First-principles data

With DFT (r2SCAN), we obtain for Zr4Ta17Mn16 [I4/mmm, no. 139] an average volume per atom of 15 Å³ per atom.